Relaxed structures from a DFT study of Bi on P's site at the P core of the 30° Shockley partial in InP (F-43m)

They can include metastable forms and reference structures, such as a clean host or a free molecule. Learned potentials proposed many of the starting structures, and made any amorphous part.

The defect in the dipole's cell (BiIn288P287), relaxed in r2SCAN:
576
Lattice="22.3452 -20.4671 0.9988 21.172 20.4671 -0.9253 0 0 16.707" pbc="T T T"
P 13.007 9.791 -0.4
In 27.552 7.214 -0.257
P 27.514 9.769 -0.26
In 15.436 10.633 -0.271
In 29.909 10.634 -0.345
P 17.903 6.39 -0.224
P 25.145 6.372 -0.196
In 20.321 7.228 -0.19
P 20.285 9.782 -0.206
In 22.698 10.623 -0.204
P 15.466 13.194 -0.246
P 22.692 13.177 -0.164
In 17.89 14.043 -0.171
In 25.097 14.018 -0.203
In 25.223 3.817 -0.133
P 17.962 16.6 -0.077
P 25.111 16.57 -0.122
In 20.385 17.469 -0.058
In 15.862 0.439 0.035
In 22.94 0.416 0.027
P 13.523 -0.482 0.14
In 27.996 -2.977 0.239
In 13.547 -3.039 0.287
P 30.529 -7.222 0.396
P 32.974 -3.737 0.37
In 11.18 -6.593 0.469
In 32.948 -6.315 0.486
P 11.234 -4.081 0.465
P 8.737 -7.293 0.613
In 6.332 -3.064 0.705
In 35.415 -2.925 0.85
P 6.359 -0.509 0.793
In 4.051 0.462 0.981
P 42.96 -0.439 1.099
In 6.76 3.895 1.144
In 40.566 0.425 1.167
P 4.352 3.003 1.219
P 35.618 -0.394 1.28
P 6.905 6.436 1.393
In 35.923 3.885 1.517
P 10.001 -0.691 1.593
P 35.969 6.436 1.556
In 9.363 7.206 1.621
P 11.963 2.934 1.711
P 33.52 3.125 1.689
In 31.147 7.282 1.7
P 31.132 9.828 1.727
In 11.796 10.682 1.667
In 14.364 3.832 1.833
P 14.261 6.391 1.772
P 28.764 6.383 1.826
P 16.661 9.794 1.827
In 26.314 10.621 1.836
In 28.828 3.823 1.889
P 21.53 6.378 1.906
In 16.683 7.237 1.854
In 23.941 7.222 1.893
P 23.906 9.777 1.882
In 19.08 10.637 1.882
P 19.093 13.194 1.92
P 26.305 13.176 1.871
In 21.506 14.045 1.934
P 31.262 -0.454 1.98
P 19.194 2.978 1.959
P 26.429 2.969 1.959
In 21.606 3.824 1.972
P 21.564 16.603 2.027
In 23.975 17.466 1.996
P 24.175 -0.439 2.113
In 12.239 0.416 2.14
In 19.348 0.428 2.137
In 26.576 0.415 2.074
P 16.947 -0.425 2.188
P 19.524 -17.482 2.298
In 21.928 -16.618 2.252
P 22.004 -14.06 2.335
In 24.418 -13.208 2.34
In 21.993 -6.39 2.341
P 21.927 -3.835 2.265
In 17.1 -2.979 2.299
In 24.34 -2.989 2.274
In 33.507 0.659 2.332
In 17.198 -13.192 2.397
P 17.201 -10.638 2.424
P 24.444 -10.649 2.374
In 19.609 -9.792 2.376
In 26.862 -9.798 2.422
P 19.582 -7.236 2.357
P 26.854 -7.24 2.389
In 14.75 -6.405 2.444
P 14.706 -3.847 2.404
P 29.231 -3.836 2.36
In 31.652 -2.95 2.396
In 29.277 -6.392 2.465
In 9.976 -3.145 2.452
P 31.728 -10.682 2.568
In 12.376 -9.826 2.562
P 12.357 -7.276 2.601
P 34.163 -7.211 2.602
In 7.533 -6.439 2.71
In 7.789 0.209 2.746
In 36.598 -6.394 2.829
P 7.554 -3.888 2.767
P 36.657 -3.836 2.92
In 39.104 -3.006 3.017
P 2.975 -0.438 3.098
P 39.369 -0.458 3.236
In 0.585 0.436 3.159
In 36.978 0.374 3.349
Bi 8.195 2.933 3.408
P 37.095 2.958 3.57
P 10.636 6.375 3.744
In 34.774 7.266 3.662
In 10.875 3.819 3.82
In 32.379 3.984 3.804
P 32.345 6.513 3.792
In 13.044 7.268 3.843
P 13.026 9.829 3.777
In 29.927 10.652 3.826
In 27.559 7.233 3.916
P 27.526 9.789 3.916
In 15.451 10.66 3.906
P 15.462 13.218 3.932
P 15.547 2.979 3.984
P 30.036 2.966 3.964
In 17.972 3.822 4.034
In 25.222 3.822 4.039
P 17.897 6.379 3.957
P 25.154 6.379 3.979
In 20.315 7.224 3.989
P 20.288 9.781 3.972
In 22.702 10.628 3.974
P 22.709 13.186 4.012
In 25.117 14.034 3.975
In 17.887 14.052 4.011
In 30.122 0.387 4.108
P 22.82 2.972 4.068
P 17.945 16.607 4.113
P 25.169 16.592 4.06
In 20.364 17.468 4.124
P 27.731 -0.451 4.2
P 20.582 -0.435 4.21
In 15.664 0.432 4.238
In 22.976 0.421 4.192
P 23.126 -17.473 4.337
In 25.547 -16.608 4.348
In 20.719 -2.987 4.348
In 18.311 -16.628 4.394
P 25.625 -14.053 4.436
In 20.795 -13.207 4.43
P 23.206 -7.241 4.437
In 18.377 -6.393 4.448
P 18.317 -3.839 4.379
P 25.562 -3.841 4.381
In 27.982 -2.992 4.423
P 13.223 -0.433 4.364
P 18.388 -14.064 4.471
In 28.047 -13.205 4.5
P 20.812 -10.647 4.462
P 28.09 -10.641 4.52
In 16.001 -9.799 4.523
In 23.226 -9.798 4.458
P 15.975 -7.247 4.514
In 25.625 -6.396 4.466
P 32.989 -3.727 4.545
In 13.474 -2.986 4.47
P 13.603 -10.658 4.618
In 30.519 -9.791 4.635
P 30.533 -7.219 4.572
In 11.116 -6.369 4.664
In 32.953 -6.309 4.662
P 11.059 -3.778 4.676
P 8.733 -7.262 4.789
In 6.41 -3.043 4.919
In 35.456 -2.968 5.021
P 6.706 -0.496 5.004
In 4.286 0.421 5.145
In 33.594 0.652 5.13
P 42.881 -0.44 5.289
In 40.49 0.429 5.37
P 35.84 -0.471 5.483
P 4.383 2.982 5.454
P 6.917 6.446 5.622
In 6.769 3.904 5.659
In 35.95 3.894 5.675
P 35.978 6.442 5.737
In 9.374 7.217 5.804
In 11.797 10.686 5.847
P 33.564 3.103 5.861
In 31.141 7.294 5.898
P 31.129 9.837 5.907
P 11.938 2.91 6.01
In 28.816 3.83 6.03
P 14.252 6.38 5.956
P 28.759 6.389 5.999
In 16.677 7.231 6.034
P 16.658 9.79 6.002
In 26.313 10.616 6.014
P 19.202 2.979 6.136
P 26.42 2.97 6.132
In 14.35 3.819 6.077
In 21.613 3.824 6.149
P 21.532 6.378 6.082
In 23.944 7.22 6.068
P 23.905 9.776 6.059
In 19.08 10.633 6.058
P 19.096 13.191 6.093
P 26.3 13.17 6.055
In 21.51 14.045 6.106
P 31.47 -0.381 6.182
P 21.568 16.603 6.193
In 23.976 17.475 6.159
P 16.971 -0.434 6.283
P 24.148 -0.443 6.305
In 19.366 0.428 6.272
In 26.539 0.416 6.274
In 21.913 -16.614 6.428
P 19.506 -17.479 6.473
P 21.999 -14.056 6.513
In 24.412 -13.197 6.525
P 24.445 -10.639 6.55
P 19.581 -7.235 6.541
In 21.992 -6.392 6.521
P 14.71 -3.855 6.529
P 21.924 -3.837 6.45
P 29.258 -3.813 6.533
In 17.102 -2.987 6.454
In 24.336 -2.992 6.455
In 17.206 -13.189 6.572
P 17.204 -10.635 6.608
In 19.611 -9.791 6.555
In 26.866 -9.789 6.598
P 26.864 -7.229 6.564
In 14.758 -6.411 6.6
In 29.29 -6.374 6.64
In 31.681 -2.905 6.572
In 12.126 0.4 6.565
P 31.73 -10.675 6.744
In 12.376 -9.829 6.698
P 12.362 -7.28 6.691
P 34.161 -7.209 6.782
In 7.532 -6.467 6.904
In 9.926 -3.101 6.901
In 36.596 -6.396 7.021
P 7.534 -3.924 7
P 36.645 -3.84 7.129
In 39.084 -2.99 7.208
P 2.992 -0.43 7.194
In 7.679 0.444 7.21
In 0.598 0.436 7.282
P 39.309 -0.439 7.46
In 36.917 0.453 7.604
P 8.089 2.959 7.647
P 9.938 -0.622 7.725
P 37.095 3.008 7.759
In 34.762 7.278 7.836
P 10.58 6.333 7.923
In 10.561 3.759 7.971
In 32.364 3.9 7.95
P 32.354 6.454 7.957
In 13.006 7.224 8.02
P 13.007 9.796 7.954
In 29.912 10.634 8.01
P 29.999 2.999 8.128
P 17.907 6.394 8.135
In 27.553 7.215 8.097
P 20.29 9.787 8.15
P 27.516 9.771 8.095
In 15.437 10.636 8.083
P 15.466 13.196 8.108
In 30.178 0.452 8.211
P 15.596 2.979 8.179
P 22.817 2.97 8.249
In 18 3.844 8.216
In 25.224 3.818 8.22
P 25.146 6.373 8.159
In 20.324 7.232 8.166
In 22.703 10.63 8.151
P 22.701 13.186 8.19
In 17.89 14.044 8.184
In 25.107 14.033 8.152
P 25.129 16.588 8.237
P 27.784 -0.434 8.345
P 17.961 16.601 8.278
In 20.382 17.469 8.299
P 20.537 -0.431 8.396
In 15.871 0.441 8.394
In 22.941 0.417 8.38
P 23.1 -17.474 8.516
In 25.509 -16.608 8.53
In 20.702 -2.983 8.524
P 13.532 -0.481 8.5
In 18.324 -16.618 8.58
P 25.624 -14.049 8.61
In 20.797 -13.203 8.61
P 20.818 -10.645 8.639
In 23.23 -9.794 8.637
P 23.214 -7.237 8.613
In 18.363 -6.388 8.626
In 25.631 -6.388 8.64
P 18.295 -3.831 8.558
P 25.575 -3.833 8.555
In 13.552 -3.037 8.644
In 27.996 -2.978 8.591
P 18.391 -14.057 8.651
In 28.042 -13.175 8.699
P 28.083 -10.62 8.708
In 15.985 -9.795 8.7
P 15.956 -7.238 8.694
P 32.974 -3.737 8.725
P 13.577 -10.633 8.793
In 30.518 -9.791 8.813
P 30.528 -7.22 8.751
In 11.179 -6.569 8.829
In 32.949 -6.315 8.842
P 11.228 -4.052 8.832
P 8.742 -7.293 8.972
In 6.345 -3.01 9.083
In 35.414 -2.925 9.204
P 6.391 -0.445 9.209
In 4.058 0.47 9.346
P 42.954 -0.441 9.457
In 40.561 0.425 9.523
P 35.617 -0.394 9.632
P 4.397 3.006 9.607
In 6.851 3.838 9.701
P 6.915 6.398 9.786
In 35.921 3.884 9.868
P 35.969 6.435 9.907
P 9.977 -0.636 9.97
P 33.518 3.125 10.041
In 9.355 7.212 9.984
In 11.794 10.676 10.024
P 11.899 2.925 10.092
P 14.248 6.386 10.127
In 31.15 7.279 10.053
P 31.136 9.824 10.079
In 14.31 3.83 10.213
In 28.83 3.823 10.241
P 28.765 6.383 10.179
In 16.674 7.231 10.211
In 23.943 7.224 10.248
P 16.655 9.788 10.182
P 23.907 9.78 10.237
In 19.076 10.634 10.236
In 26.316 10.624 10.19
P 26.307 13.18 10.226
P 31.262 -0.453 10.333
P 19.201 2.976 10.323
P 26.431 2.969 10.311
In 21.611 3.825 10.33
P 21.531 6.379 10.262
P 19.091 13.192 10.274
In 21.506 14.044 10.288
In 26.577 0.415 10.426
P 21.564 16.601 10.381
In 23.974 17.467 10.351
P 16.954 -0.428 10.544
P 24.175 -0.438 10.465
In 12.244 0.41 10.496
In 19.354 0.427 10.493
In 21.91 -16.614 10.616
P 21.928 -3.835 10.617
In 24.34 -2.987 10.625
P 19.511 -17.482 10.656
P 21.997 -14.056 10.693
In 17.197 -13.192 10.748
In 24.411 -13.202 10.702
P 24.439 -10.643 10.73
In 19.608 -9.791 10.727
P 19.583 -7.236 10.709
P 26.85 -7.23 10.746
In 21.993 -6.389 10.692
P 29.231 -3.834 10.714
In 17.105 -2.982 10.653
In 33.506 0.66 10.685
P 17.201 -10.638 10.776
In 26.855 -9.784 10.784
In 14.756 -6.408 10.796
In 29.276 -6.39 10.819
P 14.713 -3.851 10.758
In 9.962 -3.105 10.813
In 31.651 -2.949 10.75
P 31.725 -10.68 10.924
In 12.378 -9.825 10.913
P 12.362 -7.275 10.95
P 34.161 -7.216 10.958
In 7.535 -6.44 11.063
P 7.561 -3.888 11.119
In 7.822 0.427 11.139
In 36.596 -6.397 11.184
P 36.654 -3.839 11.275
In 39.1 -3.009 11.372
P 2.97 -0.44 11.451
In 0.581 0.436 11.514
P 39.364 -0.46 11.591
In 36.974 0.373 11.703
P 8.143 2.922 11.738
P 37.086 2.957 11.924
In 34.775 7.263 12.014
In 10.597 3.725 12.121
P 10.584 6.31 12.092
P 32.346 6.511 12.146
P 13.005 9.788 12.132
In 32.38 3.983 12.158
In 13.001 7.215 12.197
In 29.93 10.646 12.178
P 15.532 2.97 12.335
P 30.036 2.966 12.317
P 17.892 6.375 12.311
P 25.156 6.378 12.332
In 20.311 7.223 12.343
In 27.561 7.232 12.268
P 20.287 9.781 12.325
P 27.527 9.788 12.268
In 15.431 10.637 12.26
In 22.702 10.632 12.328
P 15.453 13.2 12.285
In 25.124 14.047 12.328
P 22.827 2.97 12.421
In 17.96 3.819 12.388
In 25.227 3.822 12.393
P 22.714 13.191 12.365
In 17.878 14.041 12.364
P 25.188 16.609 12.409
In 22.979 0.42 12.546
In 30.122 0.388 12.461
P 17.939 16.598 12.466
In 20.358 17.463 12.477
P 20.586 -0.438 12.565
P 27.731 -0.449 12.553
In 15.664 0.424 12.592
P 23.118 -17.472 12.692
In 18.299 -16.626 12.75
In 25.538 -16.609 12.698
P 18.32 -3.842 12.733
P 25.56 -3.834 12.735
In 20.722 -2.989 12.702
P 13.225 -0.439 12.718
P 18.382 -14.063 12.826
P 25.622 -14.051 12.791
In 20.787 -13.203 12.784
P 20.807 -10.644 12.816
In 23.219 -9.793 12.812
P 23.203 -7.236 12.791
In 18.379 -6.395 12.801
In 25.619 -6.386 12.819
In 13.478 -2.991 12.823
In 27.982 -2.99 12.777
In 28.046 -13.198 12.861
P 28.085 -10.635 12.875
In 16.003 -9.801 12.876
P 15.977 -7.249 12.868
P 30.531 -7.219 12.927
P 32.988 -3.729 12.899
P 13.605 -10.662 12.967
In 30.515 -9.791 12.991
In 11.118 -6.372 13.01
In 32.952 -6.311 13.017
P 11.063 -3.781 13.018
P 8.738 -7.269 13.137
In 6.431 -3.005 13.248
P 6.735 -0.445 13.331
In 35.454 -2.97 13.376
In 4.29 0.427 13.485
In 33.593 0.652 13.485
P 42.873 -0.445 13.64
In 40.484 0.428 13.723
P 35.838 -0.472 13.838
P 4.436 2.983 13.764
In 6.875 3.82 13.792
P 6.925 6.385 13.94
In 35.948 3.894 14.031
P 35.976 6.442 14.092
In 9.357 7.208 14.146
P 33.562 3.102 14.216
In 11.794 10.675 14.199
P 11.844 2.884 14.301
P 14.232 6.36 14.307
In 31.141 7.293 14.252
P 31.13 9.835 14.262
In 14.277 3.795 14.396
In 28.818 3.829 14.384
P 21.532 6.376 14.434
P 28.759 6.388 14.352
In 16.661 7.217 14.385
In 23.943 7.218 14.42
P 16.649 9.777 14.354
P 23.903 9.773 14.411
In 19.071 10.626 14.41
In 26.311 10.613 14.365
P 19.092 13.184 14.445
P 26.297 13.166 14.406
P 31.469 -0.381 14.536
P 19.207 2.974 14.48
P 26.422 2.97 14.487
In 21.615 3.822 14.498
In 21.506 14.042 14.458
P 21.567 16.6 14.543
In 23.976 17.474 14.504
P 16.971 -0.439 14.636
In 19.366 0.424 14.625
In 26.539 0.416 14.629
P 24.148 -0.442 14.66
P 19.496 -17.48 14.825
In 21.899 -16.611 14.775
P 21.924 -3.837 14.806
In 17.103 -2.991 14.807
In 24.336 -2.99 14.811
P 21.992 -14.053 14.864
In 17.204 -13.188 14.928
In 24.404 -13.191 14.871
P 24.44 -10.634 14.901
In 19.608 -9.79 14.912
In 26.857 -9.775 14.945
P 19.58 -7.235 14.897
P 26.86 -7.218 14.915
In 21.991 -6.391 14.878
P 14.711 -3.86 14.883
P 29.258 -3.811 14.887
In 31.681 -2.904 14.925
In 12.108 0.393 14.913
P 17.202 -10.634 14.964
In 12.378 -9.837 15.047
P 12.364 -7.29 15.036
In 14.758 -6.415 14.953
In 29.288 -6.373 14.994
P 31.726 -10.684 15.095
P 34.159 -7.218 15.134
In 7.529 -6.475 15.245
In 9.93 -3.128 15.243
P 7.532 -3.933 15.325
In 36.593 -6.401 15.373
P 36.644 -3.845 15.482
P 2.991 -0.43 15.531
In 39.082 -2.994 15.561
In 0.597 0.435 15.625
In 7.692 0.437 15.56
P 39.308 -0.442 15.815
P 8.093 2.961 15.881
In 36.917 0.453 15.958
P 9.938 -0.66 16.064
P 37.095 3.008 16.114
In 34.761 7.278 16.192
In 10.561 3.752 16.317
In 32.364 3.901 16.307
P 10.579 6.327 16.266
P 32.354 6.454 16.313
In 13.005 7.219 16.375
P 15.591 2.974 16.485
P 29.999 2.999 16.483
In 17.995 3.839 16.55
In 30.178 0.452 16.565
P 22.817 2.968 16.601
P 27.784 -0.434 16.7
P 23.107 -17.474 16.844
In 25.518 -16.608 16.831
P 20.535 -0.432 16.751
In 18.324 -16.618 16.936
P 25.624 -14.05 16.948
P 18.293 -3.831 16.913
P 25.575 -3.833 16.91
In 20.7 -2.983 16.88
P 18.39 -14.057 17.006
In 20.796 -13.203 16.964
In 28.043 -13.177 17.004
P 20.817 -10.645 16.994
P 28.083 -10.621 17.037
In 23.229 -9.794 16.992
P 23.214 -7.237 16.968
In 18.361 -6.388 16.982
In 25.631 -6.388 16.996
P 13.575 -10.632 17.149
In 15.984 -9.795 17.056
P 15.954 -7.237 17.05
In 30.518 -9.795 17.164
